Calculated properties

crystal & space group & system & theory & remark & result \\
\hline
β-Ga₂O₃ & - & (S_{O} + N_{O}) complex, charge 0, spin 1/2, on the O site with 3 Ga at a mean 1.91 Å and the O site with 3 Ga at a mean 1.87 Å, about C1 symmetry, nucleus: O with 3 Ga at 1.84 to 1.94 Å, 3.03 Å from the atom with the most spin & DD-PBE0 on HSE06 geometries & this charge is never the stable one & ¹⁷O isotropic hyperfine coupling constant -1.96 MHz; A_dip(¹⁷O) (A∥ = A_iso + 2A_dip) -2.97 MHz; electric quadrupole interaction constant eQV_zz/h of O-17 6.42 MHz; integrated spin magnetization in the atom's Voronoi volume 0.016 electrons \\
monoclinic ZrO2 & P21/c & Si on Zr's site next to Ti on Zr's site, charge -1, spin 1/2, about C1 symmetry, nucleus: Zr with 7 O at 2.06 to 2.29 Å, 3.34 Å from the atom with the most spin & DFT-HSE06 & hardly checked against measurements for such a metal; the isotropic part lacks core polarization & axial hyperfine parameter b of ⁹¹Zr (defined by A∥ = a + 2b) 0.35 MHz \\
(Na, Sc) co-doped layered hexagonal ZnO with 8.33% Na and 8.33% Sc on the cation sites, layers held flat & - & 0 GPa, Zn₄₀Na₄Sc₄O₄₈ quasirandom supercell, single configuration & DFT-r2SCAN & not checked against measurements & cell parameter a 3.468 Å; c-axis length 4.466 Å \\
Ir & Fm-3m & manganese impurity atom on the (111) facet, Mn adatom attached to the close-packed B-type step (triangular microfacet) of unreconstructed vicinal (332), terrace width 12.5 Å, one Mn per 8.1 Å of step & DFT-PBEsol & - & Δz above the unrelaxed step-edge atoms -0.18 Å; lateral position relative to the bulk-terminated step edge (lower-terrace side positive) 2.19 Å; shortest Mn-Ir interatomic distance 2.48 Å \\
reaction Ni(tmeda)Cl₂* + Al(CH₃)₃* → Ni(tmeda)Cl* + Al(CH₃)₃Cl* on Al-terminated NiAl(100) & - & tmeda: tetramethylethylenediamine & harmonic transition-state theory on r2SCAN+rVV10//rev-vdW-DF2 & the same calculation in rev-vdW-DF2 missed its lab check on barriers; the barrier may be far too high, as the path may not begin at the reactant's lowest pose; only an estimate, as no saddle converged & log10 of the forward rate coefficient in s⁻¹ per surface site at 200 °C, for unit coverages of the reactants 9.3; log10 of the forward rate coefficient in s⁻¹ per surface site at 300 °C, for unit coverages of the reactants 10.0; log10 of the forward rate coefficient in s⁻¹ per surface site at 400 °C, for unit coverages of the reactants 10.5 \\
GaAs (110) surface, otherwise clean & - & reaction AsH3(g) + Cl* → AsH2* + HCl(g) (exchange with a surface group; the molecule's H atom bonds to the surface group's Cl atom, and the rest of the molecule stays on the surface) at a surface Ga atom, co-adsorbed H on an adjacent As, slab supercell with 1.35 nm² surface area per side & transition-state theory on rev-vdW-DF2//r2SCAN+rVV10 & not checked against measurements; the barrier may be largely the molecule's release from another site; the products lie above the transition state & log10 r (r in s⁻¹ per free site), from the gas phase at 1 Torr and 400 °C -2.0; log10 r (r in s⁻¹ per free site), from the gas phase at 1 Torr and 550 °C -1.2; log10 r (r in s⁻¹ per free site), from the gas phase at 1 Torr and 700 °C -0.6; log10[k(400 °C)/s⁻¹], starting from the adsorbed state 3.9; log10[k(550 °C)/s⁻¹], starting from the adsorbed state 5.4; log10[k(700 °C)/s⁻¹], starting from the adsorbed state 6.5 \\
Hf-doped Σ5 (001) twist grain boundary in fcc Cu & - & most compressed Cu substitutional site, solute coverage 1/0.64 nm⁻² & DFT-r2SCAN & this method missed its lab check; may depend strongly on the coverage & segregation energy relative to a substitutional site in bulk Cu (negative = favorable segregation) -0.75 eV \\
HfZrO₄ & Cmmm & Rh_{Zr} & DD-RSH-CAM & less sure for a partly filled d or f shell; an unsure finite-size correction & charge-state transition level (3-/5-) referenced to the VBM 6.20 eV; charge-state transition level (3-/5-) under the CBM 0.33 eV \\
gaseous AlH(nBu) & - & name: butylhydridoaluminium & G0W0@ωB97X-D3(BJ)//ωB97X-D3(BJ) & not checked against measurements & ionization energy of occupied level 7, counted from the highest, degenerate levels grouped 12.3 eV; ionization energy of occupied level 8, counted from the highest, degenerate levels grouped 13.1 eV; ionization energy of occupied level 9, counted from the highest, degenerate levels grouped 13.3 eV; ionization energy of occupied level 10, counted from the highest, degenerate levels grouped 14.0 eV; ionization energy of occupied level 11, counted from the highest, degenerate levels grouped 14.7 eV; ionization energy of occupied level 12, counted from the highest, degenerate levels grouped 15.9 eV \\
amorphous In-Ga oxide (In:Ga = 2:1) & - & In atom (bonded to 6 O; 2.89 Å from the defect) at interstitial H (charge -1; as a hydroxyl; nearest metals Ga at 2.4 Å, In at 2.5 Å, In at 2.7 Å, In at 2.9 Å and In at 3.0 Å) & DFT-r2SCAN & such values missed their lab check, which had only other elements; a learned potential made the glass; the structure isn't a minimum in HSE06; it may ionize in a larger cell; metals trap two of the electrons, and in HSE06 such forms are almost never as stable as charge +1 & QCC C_Q for In-115 259 MHz; quadrupole asymmetry parameter η 0.27 \\
AuAl2 & Fm-3m & Ag on Au's site, rich limits set by the pure elements or spontaneous vacancies, ignoring other compounds & RPBE on r2SCAN geometries & not checked against measurements & solution energy of Ag under Au-rich conditions, relative to bulk Ag 1.33 eV; solution energy of Ag under Al-rich conditions, relative to bulk Ag 0.08 eV \\
gas-phase oxidative addition Ru(cod)(CO)2 + HCl → RuH(cod)Cl(CO)2 & - & cod: 1,5-cyclooctadiene & PW6B95-D3(BJ)//ωB97X-D3(BJ) & the same calculation in ωB97M-V missed its lab check on transition metals' reaction enthalpies & enthalpy change of the reaction at 298 K -131.1 kJ/mol \\
a-InGaZnO (In:Ga:Zn = 1:3:2) & - & O atom (neighbours Ga at 1.83 Å (which has 4 O), Ga at 1.83 Å (4 O), Zn at 1.92 Å (4 O)), pristine, quenched model 8, 1 eV broadening, energies calibrated against the measured ZnO peak & r2SCAN with half a core hole & such values missed their lab check; a learned potential made the glass & onset energy of the oxygen K-edge NEXAFS spectrum at the 0.25 Mb level 533.12 eV; intensity-weighted mean energy of the O K-edge absorption (528–548 eV) 539.20 eV; oxygen K-edge absorption peak energy (1st of 2 peaks) 537.6 eV; O K-edge XAS peak position (peak 2 of 2) 544.9 eV \\
amorphous In₂O₃ (a-In₂O₃) & - & O atom (bonded to 4 In at 2.09 to 2.30 Å), quenched sample no. 5, free of defects & r2SCAN with semicore states & such values missed their lab check; a learned potential made the glass & C_Q (e²qQ/h) of ¹⁷O 1.50 MHz \\
NH₂/NH-terminated β-Si₃N₄(0001) (6.0 and 6.0 nm⁻², respectively) & - & reaction N-H* + AlMeCl2 → N-AlCl2* + CH4 (first ligand exchange), 1.50 nm² supercell & r2SCAN+rVV10 & - & highest occupied level of the slab relative to the vacuum level before the reaction -4.24 eV; position of the initial slab's lowest empty electronic state relative to E_vac -0.54 eV; outward dipole moment of the cell at the transition state relative to the unreacted surface -0.62 e Å \\
pristine (001) facet of m-HfO₂ & - & surface Hf atom (bonded to 6 O, and to Cl of the adsorbate; 1.1 Å below the adsorbate-free surface's top heavy atom) beside intact adsorbed ZrCl4, adsorbate coverage of 0.95 per nm² & r2SCAN ΔSCF on r2SCAN+rVV10 geometries & its lab check passed, but had no case like this; the surface is metastable, as it has a lower form; partly dissociated, with a bond stretched by over 18%; its calibration, in a metal, may not carry over; a bond of the surface opens; less sure for a transition metal in a compound & BE(Hf 4f7/2) relative to E_vac of the surface prior to adsorption (single-line experimental calibration) 22.28 eV \\
a-InGaO (In:Ga = 1:2) & - & O atom (bonded to 3 In and 1 Ga; 2.61 Å from the defect) at an O vacancy holding one H (charge -1; as H on metal; the missing O was bonded to 2 Ga; nearest metals Ga at 1.4 Å, Ga at 1.7 Å, Ga at 2.6 Å, In at 2.9 Å and In at 3.5 Å) & LAK on r2SCAN geometries & such values missed their lab check; a learned potential made the glass; metals trap two of the electrons, and in HSE06 such forms are almost never as stable as charge +1 & C_Q (e²qQ/h) of ¹⁷O 3.36 MHz \\
slab of Ge(111) whose top-layer atoms are each capped with one H & - & etch step (*Ge)Ge(OH)3 + H2O(g) → *GeH + Ge(OH)4(g) (H2O breaking the last Ge-Ge back bond), 1.25 nm² surface cell & HSE06-D3(BJ)//r2SCAN+rVV10 with a ωB97M-V cluster correction & r2SCAN+rVV10 missed its lab check on barriers & activation energy E_a with respect to the adsorbed reactant state 1.96 eV; transition-state energy minus the sum of the isolated reactant energies 1.49 eV; energy barrier for the back reaction from the adsorbed product complex 1.37 eV \\
4H-SiC & - & C interstitial next to a vanadium-for-Si substitution, 4H polytype, charge +3, on the Si site with 4 C at 1.88 to 1.89 Å, atom: C with 2 C at 1.41 Å and 1 V at 1.85 Å, part of the defect & DFT-r2SCAN & - & ground-state Bader charge of C -0.49 e \\
diamond cubic Si & Fd-3m & Au on Si's site next to N on Si's site, net spin 1 μB at charge +1 and 2 μB at charge 0 & DFT-r2SCAN & the spin is unsure; this method missed its lab check & charge-state transition level (1+/0) referenced to the VBM 0.05 eV; charge-state transition level (1+/0) under the CBM 0.72 eV \\
O vacancy near the interface of Hf₀.₅Zr₀.₅O₂ on SiO₂ on Si(001) & - & lower Si(001) face, interface 4 with a-SiO₂, site 2.2 Å into the SiO₂, bonded to 2 Si & DFT-r2SCAN & one site in one model; a nearby site is lower; a lower state of another sort isn't counted; the same calculation in HSE06 missed its lab check & U_eff = E(q+1) + E(q−1) − 2E(q) at q = +1 0.42 eV \\
interstitial N₂ molecule in amorphous In-Ga-Zn oxide (In:Ga:Zn = 1:2:1) & - & averaged over sites neighbouring voids & DD-PBE0 & a learned potential made the glass; not checked against measurements; a lower hop is often missed; one hop doesn't show how mobile it is & lowest single-hop diffusion barrier for N₂ (q = 0) 2.14 eV \\
a-InGaZnO (In:Ga:Zn = 2:3:1) & - & In atom (bonded to 6 O; 3.33 Å from the defect) at an O vacancy holding one H (charge +1; as H on metal; the missing O was bonded to 1 In, 1 Ga and 2 Zn; nearest metals Zn at 1.9 Å, Zn at 2.0 Å, Ga at 2.1 Å, In at 2.4 Å and In at 3.3 Å) & DFT-r2SCAN & not checked against measurements; a learned potential made the glass; without the cell's charged background, about 0.2 eV higher per unit of positive charge; with the core hole its sign may differ & ΔE_B(In 1s, initial state) with respect to the pristine-film In average -0.25 eV; initial-state In 1s core-level shift (CLS) from the same atom's binding energy in the pristine structure -0.36 eV \\
Si₂N₂O & Cmc2₁ & (100) surface, sinoite structure, axes c < b < a, 17.8 Å slab, relaxed in the 1×1 cell, a cut that shares one atomic plane's atoms between the two sides, with O outermost on both sides & DFT-r2SCAN & may depend on the slab's thickness; the clean faces are a reconstruction, which may need heat to form; the slab may have begun to change phase, so it may depend on the thickness; may be a surface state & ionisation potential (vacuum level minus highest occupied level) 7.08 eV \\
Ru(0001) slab with H adatoms in threefold fcc sites at full monolayer coverage & - & surface Ru atom (bonded to 2 H and 9 Ru, and to Si of the adsorbate; 0.1 Å above the adsorbate-free surface's top heavy atom; one of 2 alike) beside intact adsorbed SiF2, adsorbate coverage of 0.99 per nm² & r2SCAN+rVV10 & a bond of the surface opens & minimum Ru–H bond length 1.79 Å; maximum bond distance r_max(Ru–H) 1.80 Å; minimum bond distance r_min(Ru–Ru) 2.66 Å; length of the longest ruthenium–ruthenium bond 2.76 Å; length of the Ru-Si bond to the adsorbed species 2.31 Å \\
bare GaN(10-10) & - & ordered monolayer of the amine C12H27N (R-NH2 → RNH2*, R = dodecyl), 3.04 molecules per nm², 1 per cell & BEEF-vdW on rev-vdW-DF2 geometries & this kind of calculation missed its lab check; such changes were mostly too negative; protons moved, so the layer isn't quite the equation's product & ΔWF upon coating (vacuum-level offset, band bending not included) -0.64 eV \\
a-GaZnO (Ga:Zn = 1:5) & - & O atom (bonded to 4 Zn; 3.26 Å from the defect) at an O vacancy holding one H (charge +1; as H on metal; the missing O was bonded to 5 Zn; nearest metals Zn at 1.9 Å, Zn at 2.3 Å, Zn at 2.3 Å, Zn at 2.4 Å and Zn at 2.7 Å) & HSE06 on r2SCAN geometries & such values missed their lab check; a learned potential made the glass & C_Q (e²qQ/h) of ¹⁷O 3.64 MHz \\
a-InGaO (In:Ga = 3:1) & - & O atom (neighbours Ga at 1.88 Å (which has 4 O), Ga at 1.89 Å (4 O), In at 2.23 Å (6 O)), pristine, quenched model 5, 1 eV broadening, energies calibrated against the measured ZnO peak & LAK with a full core hole on r2SCAN geometries & not checked against measurements; a learned potential made the glass & σ_peak (O K-edge absorption, 1st of 2 peaks) 1.29 Mb; σ_peak (O K-edge, 2nd of 2 peaks) 0.39 Mb \\
a-InZnO (In:Zn = 5:1) & - & O atom (bonded to 4 In; 3.18 Å from the defect) at an O vacancy (charge +2; the missing O was bonded to 1 In and 2 Zn; nearest metals In at 2.2 Å, Zn at 2.3 Å, Zn at 2.5 Å, In at 3.2 Å and In at 3.7 Å) & HSE06 on r2SCAN geometries & such values missed their lab check; a learned potential made the glass & C_Q (e²qQ/h) of ¹⁷O -2.37 MHz \\
sphalerite (ZnS) & - & Y_{Zn}, each chemical potential set to the energy per atom of the pure element & rev-vdW-DF2 with HSE06 band edges & not checked against measurements & midgap formation energy -1.60 eV; energetically most favorable charge state, Fermi level halfway between VBM and CBM 1 e \\
ordinary near-interface N atom in the Si₃N₄/Si(001) system & - & 0.1 Å into the Si from interface 1, total charge +1, reaction: H in a bond of the channel → H on the interface's N & DFT-r2SCAN & one path at one site in one model; the products have a lower arrangement; only H's modes are counted; not checked against measurements & ΔZPE of the forward barrier for H -0.079 eV; ΔE_ZPE‡ (forward, D) -0.056 eV; ΔZPE‡_rev (H) -0.190 eV; ZPE(transition state) − ZPE(final state) for deuterium -0.134 eV; ΔZPE of reaction for H 0.111 eV; zero-point energy contribution to ΔE of reaction, with deuterium 0.078 eV \\
Cl at the coincidence interface of W(001) with TiN(001) & - & substituting on the most compressed W site, one solute atom per 0.80 nm², matched at 8:9 surface cells, rotated by 45°, TiN strained by -0.2% and -0.2% & DFT-r2SCAN & not checked against measurements; an idealized interface, with no sites tried inside the TiN & segregation energy relative to a substitutional site in bulk W (negative = favorable segregation) -3.87 eV \\